First-principles data

Within r²SCAN+rVV10, interstitial Pd in stibnite Sb2S3 in Pnma is found to have a distance between Pd and its nearest neighbor S in the +4 charge state of 2.46 Å, a distance between Pd and its nearest neighbor S in the +2 charge state of 2.38 Å, a distance between Pd and its nearest neighbor S in the 0 charge state of 2.22 Å and a distance between Pd and its nearest neighbor S in the -2 charge state of 2.41 Å.